DFT-HSE06 gives the point defect Ptᵢ in alpha-GaN (charge +3, spin 1/2, about C1 symmetry, nucleus: Ga with 4 N at 1.82 to 2.08 Å and 1 Pt at 2.40 Å, 2.4 Å from the atom with the most spin) (remark: this charge is never the stable one; the isotropic part lacks core polarization) a gallium-69 hyperfine parameter along the principal axis of weakest coupling of -29.6 MHz, a gallium-69 hyperfine parameter along the principal axis of second-strongest coupling of -32.8 MHz and a gallium-69 hyperfine parameter along the principal axis of strongest coupling of -34.2 MHz.